Formula; Space group; Method; Bulk modulus [GPa]
Sr2ZrPt7Ge3; I-4m2, #119; r²SCAN; 133